Simulation summary

compound  symmetry  theory  result
tetragonal CuInGa4Te8  P-42m  r2SCAN+rVV10 shifted to the HSE06 gap  n∞ 3.17; ε∞ 10.0; n at 589 nm 3.65; long-wavelength birefringence 0.056; optical birefringence at 589 nm 0.505; photon energy hν at the 1 per micron onset of direct absorption 1.22 eV
tetragonal LiCuGa2Te4  I-4  r2SCAN+rVV10 shifted to the HSE06 gap  n∞ 2.89; ε∞ 8.33; n at 589 nm 3.48; long-wavelength birefringence 0.016; optical birefringence at 589 nm 0.052; photon energy hν at the 1 per micron onset of direct absorption 1.93 eV
orthorhombic LaAu2Al  Pnma  r²SCAN  size of the Al NMR quadrupolar coupling CQ 2.54 MHz; maximum aluminum nuclear quadrupole resonance (NQR) frequency 0.722 MHz
Mo6AlSi  Pm-3  r²SCAN  interband ε2 at 3 eV 24; interband ε2 at 5 eV 14
hexagonal TlYSe2  P63/mmc  r2SCAN+rVV10  ΔHf -1.6 eV/atom
monoclinic Ca8IrIn2  C2/m  r²SCAN  L* (CIELAB colour) 79; redness (a*) -1; yellowness (b*) 3; CIELAB chroma C* 4
triclinic C19H16F4O  P-1  r2SCAN+rVV10  electron DOS effective mass 7.4 mₑ; effective density of states for electrons at T = 300 K 5e+20 cm^-3; energy of the next conduction band above the lowest one 0.05 eV; mh 9.6 mₑ; hole DOS effective mass 6.7 mₑ; 300 K effective density of valence-band states NV 4.3e+20 cm^-3
rhombohedral KYbSe2 (potassium ytterbium diselenide)  R-3m  r2SCAN+rVV10  L* (CIELAB colour) 42; redness (a*) -1; yellowness (b*) -13; CIELAB chroma C* 13
orthorhombic Sc3VO7  C2221  r²SCAN  ρ 4.12 g/cm³
orthorhombic La4Co2Ag  Cmcm  r²SCAN  ΔHf 0.0 eV/atom
MgPd4Pt3  C2/m  r²SCAN  ΔHf -0.3 eV/atom
monoclinic SrPTe3  P21/c  r2SCAN+rVV10  K/G 2.23; longitudinal wave speed cL 3.05 km/s; shear sound velocity 1.61 km/s; average sound velocity 1.80 km/s; θD 168 K; κL,min 0.34 W m⁻¹ K⁻¹